Simulation summary

Compound & Case & Method & Remark & Arrhenius activation energy referenced to the adsorbed state at 400 °C [eV] & log₁₀ of the Arrhenius prefactor for the surface reaction starting from the adsorbed state, in s⁻¹, at 400 °C & log k (base 10, k in s⁻¹) for the surface reaction from the adsorbed state at 400 °C & log10(k$_{rev}$/s⁻¹) at 400 °C & log10 of the reactive uptake coefficient at 400 °C \\
\hline
monoclinic HfO$_{2}$($\bar{1}$11) hydroxylated to 2.3 OH/nm² at terminal sites and 2.3 OH/nm² at bridging sites & reaction O-H* + MoO2Cl2 → O-MoO2Cl* + HCl at a full inhibitor layer of (dimethylamino)trimethylsilane (bound by SiMe3(NMe2) + H* → SiC3H9* + C2H7N; 3.1 per nm²), less one molecule per cell,, 1.31 nm² surface unit cell, gas-phase pressure of 10 Pa & transition-state theory on r2SCAN+rVV10 & not checked against measurements; a lower path may exist; from a constrained structure, not a true saddle; the reference layer relaxed to a lower form; the top may be a constrained point on the way into the layer; with estimated vibrations & 1.94 & 12.8 & -1.7 & 4.8 & -4.3 \\